Calculated properties

N12-SX gives a (110) thin film of lithium chloride (about 12 Å thick, with Ag for the outermost Li) an EA of 3.43 eV.

rev-vdW-DF2 gives a (101)-oriented surface of Cs2TeCl4Br2 (No. 139) (12.2 Å film) an EA of 4.08 eV.

PBEsol gives an ultrathin sheet of CaOBr (No. 12) (1 layer) an EA of 4.40 eV.

r2SCAN predicts that a (110)-oriented surface of Ta2S3 (No. 11) (8.6 Å film) has an EA of 3.12 eV.